Simulation summary

Within PBEsol, the scandium hafnium nitride Sc3HfN4 [#221] is found to have a bulk modulus K of 235 GPa.